Co (cobalt) (Fm-3m), substitutional tin atom, 1-in-27 replacement / PBE (remark: doubtful) / total magnetization of the cell 40.9 Bohr magnetons
CoFe(11-20) surface (R-3m), film thickness 6.3 Å / PBE / magnetic moment per atom 2.20 μB per atom
SnP (I4mm), (100) surface, 5.8 Å film / PBE / electron work function 4.76 eV
GeSb2S2Te2 (R3m), Sn substituting for Ge, 1 in 4 / PET-OMAD-S (machine-learned potential) (remark: doubtful: it includes the strain energy of another functional's geometry) / ΔE_sub -0.28 eV